AlSiP3 [Pnma], interstitial H; DD-RSH-CAM; transition level above valence band (+1/-1): 0.67 eV; transition level below conduction band (+1/-1): 0.12 eV
O3SrTi [P4mm], substitutional Cl on the O site (ClO), site 1b at 0.5 0.5 0.02; HSE (remark: By its imaginary polar vibration the perfect crystal would distort at 0 K, and these numbers are for the undistorted form); transition level above valence band (+1/0): 3.36 eV; transition level below conduction band (+1/0): 0.00 eV
CaO6Y2Zr [R3], vacancy on the O sublattice (VO), site 9b at 0.06 0.67 0.27; HSE (remark: further charges may be stable); transition level above valence band (-1/-2): 6.02 eV; transition level below conduction band (-1/-2): 0.21 eV
rhombohedral Ba2BiO6Sb, H at an interstitial site (H_i); r2SCAN with HSE06 band edges; transition level above valence band (+1/-1): 2.38 eV; transition level below conduction band (+1/-1): 0.49 eV
tetragonal As2O5, vacancy on the As sublattice (VAs), site 4a at 0.1 0.1 0; HSE; transition level above valence band (-1/-3): 2.97 eV; transition level below conduction band (-1/-3): 0.72 eV; transition level above valence band (-3/-5): 3.63 eV; transition level below conduction band (-3/-5): 0.05 eV
InGaZnO4 [P2/m], Mg on Zn's site next to interstitial F, an ordered alloy; PBE0 (remark: Mg_Zn–F_i(+1) can rearrange into a lower defect; Mg_Zn–F_i can rearrange into a lower defect; the host may rearrange around Mg_Zn–F_i(+1)); transition level above valence band (+2/+1): 0.41 eV; transition level above valence band (+1/0): 0.79 eV
CaF2 [Fm-3m], vacancy of Ca next to interstitial F; HSE (remark: the host may rearrange around v_Ca–F_i(+2); the host may rearrange around v_Ca–F_i(+1)); transition level above valence band (+2/+1): 0.57 eV; transition level below conduction band (+2/+1): 8.88 eV
La2SiO5 [P21/c], interstitial O; HSE; transition level above valence band (+2/+1): 0.50 eV; transition level below conduction band (+2/+1): 5.73 eV; transition level above valence band (+1/0): 1.01 eV; transition level below conduction band (+1/0): 5.22 eV; transition level above valence band (0/-2): 3.11 eV; transition level below conduction band (0/-2): 3.13 eV
Cu2InGaS4 [I-4], Cu on In's site; HSE; transition level above valence band (0/-1): 0.28 eV; transition level below conduction band (0/-1): 1.39 eV; transition level above valence band (-1/-2): 1.03 eV; transition level below conduction band (-1/-2): 0.65 eV
BaGa4O7 [Pmn21], Ni on Ga's site, site 4b at 0.25 0.19 0.48; HSE (remark: further charges may be stable); transition level above valence band (+2/0): 0.39 eV; transition level below conduction band (+2/0): 4.19 eV; transition level above valence band (0/-1): 2.35 eV; transition level below conduction band (0/-1): 2.23 eV
AlInN2 [Pmc2_1], substitutional C on the N site (CN), site 2a at 0 0.19 0.59; HSE (remark: further charges may be stable); transition level above valence band (0/-1): 1.06 eV; transition level below conduction band (0/-1): 1.45 eV
monoclinic HfO2 [P21/c], Sn on Hf's site next to interstitial F; PBE0 (remark: Sn_Hf–F_i can rearrange into a lower defect); transition level above valence band (0/-1): 1.57 eV; transition level above valence band (-1/-3): 4.90 eV
α-quartz O2Si [P3_221], Mg-B pair (MgSi–BSi); r²SCAN (remark: B_Si–Mg_Si(-3) may not be converged); transition level above valence band (-2/-3): 4.49 eV
Cs2Te3 [Cmc2_1], substitutional F on the Te site (FTe), site 8b at 0.25 0.33 0.85; HSE; transition level above valence band (+1/0): 0.51 eV; transition level below conduction band (+1/0): 0.65 eV; transition level above valence band (0/-1): 0.81 eV; transition level below conduction band (0/-1): 0.36 eV
MgSO4·H2O [C2/c], Cl on O's site, site 4e at 0 0.88 0.25; r2SCAN with HSE06 band edges; transition level above valence band (+1/-1): 4.02 eV; transition level below conduction band (+1/-1): 3.65 eV
B6Ba6O18SrZr [R-3], substitutional La on the Ba site (LaBa); HSE; transition level above valence band (+1/0): 4.94 eV; transition level below conduction band (+1/0): 0.94 eV
Sr2SnS4 [Ama2], Sn on Sr's site, site 4b at 0.25 0.19 0.46; DD-RSH-CAM (remark: further charges may be stable); transition level above valence band (+2/0): 1.35 eV; transition level below conduction band (+2/0): 2.97 eV
MgP2Si [Pna2_1], Si antisite on the P site (SiP), site 4a at 0.1 0.15 0.4; HSE; transition level above valence band (+1/0): 0.52 eV; transition level below conduction band (+1/0): 2.02 eV; transition level above valence band (0/-1): 1.13 eV; transition level below conduction band (0/-1): 1.41 eV
Ga4O9Sr3 [P-1], vacancy on the O sublattice (VO), site 2i at 0.3 0.64 0.91; DD-RSH-CAM (remark: further charges may be stable); transition level above valence band (+2/0): 4.13 eV; transition level below conduction band (+2/0): 2.62 eV
ilmenite-type MgO3Si, vacancy on the O sublattice (VO); r2SCAN with HSE06 band edges; transition level above valence band (-1/-2): 8.00 eV; transition level below conduction band (-1/-2): 0.14 eV
CdCu2S2Se2Sn [Fmm2], substitutional In on the Cd site (InCd); r2SCAN with HSE06 band edges; transition level above valence band (+1/0): 0.85 eV; transition level below conduction band (+1/0): 0.01 eV
CuInO8W2 [C2/c], vacancy on the Cu sublattice (VCu); HSE; transition level above valence band (0/-1): 0.09 eV; transition level below conduction band (0/-1): 1.59 eV
As4HgIn4Se [R3m], substitutional N on the Se site (NSe); HSE; transition level above valence band (0/-1): 0.03 eV; transition level below conduction band (0/-1): 0.27 eV
K2S2SeTh [C2/m], substitutional Nb on the Th site (NbTh); DD-RSH-CAM; transition level above valence band (+2/+1): 1.03 eV; transition level below conduction band (+2/+1): 3.44 eV; transition level above valence band (+1/0): 2.14 eV; transition level below conduction band (+1/0): 2.33 eV; transition level above valence band (0/-1): 2.93 eV; transition level below conduction band (0/-1): 1.55 eV